Simulation summary

DFT-r2SCAN predicts that SrCaPd5Ge2 in P4/mmm has a theoretical band-gap energy of 0.00 eV.